Within LAK with a full core hole on r2SCAN geometries, an O atom (neighbours Zn at 1.91 Å (which has 4 O), Zn at 2.02 Å (4 O), Zn at 2.03 Å (4 O), In at 2.19 Å (5 O)) in In-Ga-Zn oxide (amorphous, 1:1:2 metal atomic ratio) (undefected host, quenched structure no. 8, broadening width 1 eV, energies corrected to reproduce the experimental peak in ZnO) (remark: such values missed their lab check; a learned potential made the glass) is found to have an onset of the O K-edge absorption (where the cross-section reaches 0.25 Mb) of 532.19 eV, a centroid of the O K-edge absorption (over 528 to 548 eV) of 538.30 eV, a peak energy of the O K-edge absorption (1st of 3 peaks) of 533.7 eV, a peak energy of the O K-edge absorption (2nd of 3 peaks) of 535.7 eV and a peak energy of the O K-edge absorption (3rd of 3 peaks) of 538.2 eV.
Within LAK on r2SCAN geometries, an O atom (bonded to 4 In; 3.05 Å from the defect) at an O vacancy holding two H (charge 0; as two H on metals; the missing O was bonded to 3 In and 1 Zn; nearest metals In at 2.0 Å, In at 2.1 Å, In at 2.4 Å, Zn at 2.7 Å and In at 3.3 Å) in amorphous ternary oxide containing indium and zinc in a mole ratio of 2 to 1 (remark: such values missed their lab check; a learned potential made the glass) is found to have a quadrupole coupling C_Q of ¹⁷O of 2.46 MHz.